Calculated properties

HSE06 on r2SCAN+rVV10 geometries gives wurtzite AlN with Zn on 16.7% of the cation sites and Hf on 16.7% of the cation sites ((0001) film at -1% biaxial strain, one quasi-random Al32Zn8Hf8N48 cell, uniform polarization reversal through the layered hexagonal structure) a calculated VBM–CBM gap (at the transition state) of 2.29 eV.

optB88-vdW//rev-vdW-DF2 gives CH3OH(ads) → CH3O(ads) + H(ads) on Me-amd-precovered (2.5 nm⁻²) Rh(111) (1.57 nm² cell, Me-amd: N,N'-dimethylacetamidinate) (remark: the same calculation in rev-vdW-DF2 missed its lab check on clean surfaces' barriers; any barrier to entering the layer is left out) an apparent activation barrier, referenced to the gas-phase reactant of -0.04 eV.